Calculated properties

Within r2SCAN, the (110) surface of V2O(PO4) in I41/amd (ending in V2O4 over OP and, on the other side, ending in OP over V2O4) is found to have a mean surface energy of 1.60 J/m² and a mean tensile surface stress averaged over directions of 0.1 N/m.

The (110) surface of Ag2Ga2TeSe3 in C2 (ending in Ag over Se and, on the other side, ending in Te over Ga) was studied in r²SCAN+rVV10, where its mean surface energy equals 0.47 J/m² and its mean tensile surface stress averaged over directions equals 0.3 N/m.

N5Zr8 (001) in #115 (Zr termination above 2 N and, on the other side, ZrN termination above Zr) was studied in r2SCAN, where its mean surface energy equals 1.66 J/m² and its mean tensile surface stress averaged over directions equals 4.5 N/m.

GaPt3 (110) in #140 (Pt2Ga2 termination above Pt and, on the other side, Pt termination above 2 Pt) was studied in r2SCAN, where its mean surface energy equals 1.91 J/m² and its mean tensile surface stress averaged over directions equals 2.4 N/m.